When ZrBeC [P-6m2] is calculated with r2SCAN meta-GGA, the shear modulus is 199 GPa and the Young's modulus is 457 GPa. We ran r2SCAN meta-GGA on ScNbIn2 [P4/mmm, No. 123] and found that its shear modulus is 54 GPa and its Young's modulus is 138 GPa. When RbLaTiO4 [P4/nmm, No. 129] is calculated with r²SCAN+rVV10, the shear modulus is 45 GPa and the Young's modulus is 117 GPa. We ran r²SCAN+rVV10 on B2O3 [Cm, No. 8] and found that its shear modulus is 43.1 GPa and its Young's modulus is 104 GPa. When B2O3 (amorphous) is measured, the shear modulus is 7 GPa and the Young's modulus is 17 GPa. We ran r2SCAN meta-GGA on chalcopyrite CuInTe2 and found that its shear modulus is 22 GPa and its Young's modulus is 57 GPa. Experiment gives it a Young's modulus of 64 GPa (chalcopyrite, ultrasound). We ran r²SCAN+rVV10 on RaSc2Se4 [Pnma, No. 62] and found that its shear modulus is 35 GPa and its Young's modulus is 88 GPa. We ran r2SCAN meta-GGA on Ti3Rh2In3 [P-62m] and found that its shear modulus is 63 GPa and its Young's modulus is 163 GPa. We ran r2SCAN meta-GGA on LuPt4Al [I4/mmm, No. 139] and found that its shear modulus is 83 GPa and its Young's modulus is 220 GPa.